DFT results

Compound & Symmetry & Method & Density of states within about 0.4 eV of the Fermi energy [states/eV per atom] & Formation energy referenced to the C2/m phases of Zr$_2$TiN$_2$ and Hf$_2$TiN$_2$ [meV/atom] \\
\hline
hafnium zirconium titanium nitride Hf$_3$ZrTi$_2$N$_4$ & No. 8 & r2SCAN & 0.408 & -0.476 \\